Formula  Space group  Case  Method  Remark  Calculated electronic band gap [eV]
Cu2CdGeTe4  I-42m  at 1 GPa  r2SCAN0  doubtful  1.47